Simulation summary

| Formula | Functional | Binding of N2 [kJ/mol] | Binding of CO2 [kJ/mol] | Density [g/cm³] | Largest sphere that passes [Å] |
|---|---|---|---|---|---|
| Cu on B in MER-type silica with 0 Ge | The DFT code (rVV10) | 74.1 | 54.9 | 1.98 | 3.6 |